First-principles data

formula  space group  system  theory  remark  result
ZnHg3STe3  R3m  -  SevenNet-0 (machine-learned potential)  -  heat of formation -0.23 eV atom⁻¹
RhVTi  P2/c  biaxially strained by +3% in the (001) plane, cell otherwise fixed  r²SCAN+SOC  -  computed band gap 0.00 eV
B$_4$NP$_2$As  Pmm2  -  r2SCAN  -  volume per atom 10.6 Å^3/atom
PtNiF$_6$  P312  -  PET-OMat-S (machine-learned potential)  -  lowest q = 0 optical phonon frequency ν$_{opt}$ (minus sign if imaginary) 139.6 1/cm
BiInF6  R-3  -  SevenNet-l3i5 (machine-learned potential)  doubtful: it relaxed to a cell whose proportions differ from the given one's by over 8%  volume per atom 19.0 Å^3/atom
Co$_3$LuPu$_4$  I4/mcm  -  BEEF-vdW  doubtful  volume per atom 21.2 Å^3/atom
NiPt$_2$Zr  I4/mmm  -  PET-OMat-S (machine-learned potential)  -  VRH shear modulus G 79.97 GPa; Hill-averaged Young's modulus 212.7 GPa; elastic modulus C$_{11}$ 268.6 GPa; elastic modulus C$_{12}$ 179.7 GPa; elastic modulus C$_{13}$ 169.1 GPa; elastic modulus C$_{33}$ 298.6 GPa
Mo3Ni5  Pmm2  -  HSE06  -  computed band gap 0.00 eV
IrCsF$_6$  R$\bar{3}$m  uniaxial strain ∥ [0001]: +1.5%  vdW-DF-C09  doubtful: the average over energy may be far from the value at the Fermi level itself, and can even change the other way  electronic density of states near the Fermi level (within about 0.2 eV) 0.967 states/eV per atom
AuMo$_4$GeC$_2$  P$\bar{6}$m2  -  rMS-RPBEl  -  volume per atom 13.5 Å^3/atom
ordered Cd$_{0.25}$Mg$_{0.75}$O  Pmm2  -  PBEsol  -  bulk modulus K 116 GPa
CdPb$_2$S$_3$  I4/mmm  biaxially strained by +1% in the (110) plane  PBEsol  -  energy relative to the unstrained structure 1.852 meV/atom; average in-plane stress (tensile positive) 1.329 GPa
C$_6$H$_6$Cl$_6$FeO$_9$Ru$_2$  P$\bar{1}$  1.5 GPa  TASK  -  maximum local spin moment 3.712 μB
Pd3Cd  Pm-3m  -  r2SCAN  -  volume per atom 16.0 Å^3/atom
Ir$_3$Ru  Pm$\bar{3}$m  -  PBEsol+DMFT  -  largest lasting magnetic moment of any d shell in the paramagnetic regime 0.107 μB; maximum equal-time d-shell moment 1.560 μB; quasiparticle mass enhancement 1/Z 1.061
AlCuIr$_2$  P4/mmm  -  vdW-DF-C09  -  electronic density of states near the Fermi level (within about 0.2 eV) 0.926 states/eV per atom; mean magnitude of the group velocity on the Fermi surface 3.094 10⁵ m/s; VRH shear modulus G 113.5 GPa; Hill-averaged Young's modulus 297.3 GPa; elastic modulus C$_{11}$ 452.0 GPa; elastic modulus C$_{12}$ 118.0 GPa